{"formula": "Li2UTe3", "sg": "C2/m", "xc": "r2SCAN+rVV10", "saturation magnetization [T]": 0.14, "spin polarization at the Fermi level [%]": 100}
{"formula": "YMgRu", "sg": "P-62m", "xc": "r2SCAN meta-GGA", "plasma energy [eV]": 2.89, "root mean square (RMS) electron velocity on the Fermi surface [×10⁵ m/s]": 3.35, "ρ_0 × λ [×10⁻¹⁶ Ω m²]": 20.5, "lowest Drude plasma frequency [eV]": 2.74, "highest plasma frequency ω_p in any direction [eV]": 3.16, "ρλ product along the best axis [×10⁻¹⁶ Ω m²]": 17.7}
{"formula": "C12H8N2O4S3", "sg": "P-1", "xc": "r2SCAN+rVV10", "average Bader charge of C [e]": 0.02, "average Bader charge of H [e]": 0.10, "average Bader charge of O [e]": -0.50, "average Bader charge of N [e]": 0.32, "average Bader charge of S [e]": 0.11}
{"formula": "CaEuRh2Sn4", "sg": "Amm2", "xc": "r2SCAN meta-GGA", "(ρλ)_max (worst transport axis) [×10⁻¹⁶ Ω m²]": 26.6}
{"formula": "MgZr5Ir6", "sg": "Immm", "xc": "r2SCAN meta-GGA", "density of states at the Fermi energy [per eV per atom]": 0.62}
{"formula": "Sr3TeSe2", "sg": "Immm", "xc": "HSE06 hybrid DFT", "computed band-gap energy [eV]": 2.67}
{"formula": "CaSc2S4", "sg": "Cmcm", "xc": "r2SCAN meta-GGA", "band gap pressure coefficient [meV/GPa]": -39.2, "computed dE_g/d ln V [eV]": 3.04, "computed direct band gap deformation potential ∂E_g,dir/∂ln V [eV]": 2.17, "K [GPa]": 77.7}
{"formula": "K2Ge2Se5", "sg": "P21/m", "xc": "r2SCAN+rVV10", "m_e* along b [m₀]": 0.46, "electron effective mass along a direction 4° from [101] [m₀]": 0.66, "electron effective mass along a direction 5° from [10−1] [m₀]": 0.71}
{"formula": "YAuGa", "sg": "P63/mmc", "xc": "r2SCAN meta-GGA", "Im ε_inter at ħω = 0.5 eV": 18, "Im ε_inter at ħω = 0.75 eV": 19, "Im ε_inter at ħω = 1 eV": 16, "Im ε_inter at ħω = 1.25 eV": 20, "Im ε_inter at ħω = 1.5 eV": 12, "Im ε_inter at ħω = 2 eV": 15}
{"formula": "CaY2Ir2", "sg": "P4/mbm", "xc": "r2SCAN meta-GGA", "Im ε_inter at ħω = 0.5 eV": 59, "Im ε_inter at ħω = 0.75 eV": 49, "Im ε_inter at ħω = 1 eV": 33, "Im ε_inter at ħω = 1.25 eV": 28, "Im ε_inter at ħω = 1.5 eV": 24, "Im ε_inter at ħω = 2 eV": 19}
{"formula": "RbFeCrF6", "sg": "C2", "xc": "r2SCAN+U shifted to the HSE06 gap", "refractive index at 589 nm approximately along c*": 1.46, "index of refraction at 4° to the a-axis for a wavelength of 589 nm": 1.47, "index of refraction for b-polarized light (589 nm)": 1.48}
{"formula": "Zr6PdAl", "sg": "I4/mmm", "xc": "r2SCAN meta-GGA", "N_4d(E_F) of Zr in states/(eV·Zr atom)": 0.85, "N_4d(E_F) of Pd in states/(eV·Pd atom)": 0.19, "N_3p(E_F) of Al in states/(eV·Al atom)": 0.49}